Computed values

- SrRu2BGe2 in P4/mmm, tetragonal, neutral Sr monovacancy, 24-atom simulation cell: r2SCAN meta-GGA maximum host-atom displacement 0.262 angstrom
- Cu2Ge3O8 in C2/m, monoclinic: r²SCAN+D3(BJ)-ATM (remark: not the ground state) total magnetic moment per atom 0.2 μ_B/atom